Simulation summary

## alpha-As2Te3, interstitial Pd (Pd(i))
r2SCAN+rVV10 results
shortest Pd–As bond length, q = +2: 2.49 angstrom
shortest Pd–As bond length, q = 0: 2.48 angstrom